DFT results

m-ZrO2, niobium atom occupying a zirconium lattice site next to an yttrium atom occupying a zirconium lattice site, charge +1, spin 1/2, about C1 symmetry, nucleus: O with 2 Zr at 2.17 to 2.19 Å and 1 Y at 2.36 Å, with the most spin by r2SCAN on HSE06 geometries → quadrupole coupling eQVzz/h of ¹⁷O -12.4 MHz, net spin on the atom (in its Voronoi cell) 0.695 electrons
baddeleyite-type HfO2, niobium atom occupying a hafnium lattice site next to an yttrium atom occupying a hafnium lattice site, charge -1, spin 1/2, about C1 symmetry, nucleus: O with 3 Hf at 2.10 to 2.28 Å and 1 Nb at 2.22 Å, 2.22 Å from the atom with the most spin by r2SCAN on HSE06 geometries (remark: the sign means little, as η is near 1) → quadrupole coupling eQVzz/h of ¹⁷O 1.07 MHz
α-Al2O3 in R-3c, Ge on Al's site next to interstitial O, charge 0, spin 1/2, about C1 symmetry, nucleus: O with 3 Al at 1.83 to 2.03 Å and 1 Ge at 1.88 Å, 3.89 Å from the atom with the most spin by r2SCAN on HSE06 geometries (remark: this charge is never the stable one; the sign means little, as η is near 1) → quadrupole coupling eQVzz/h of ¹⁷O -3.58 MHz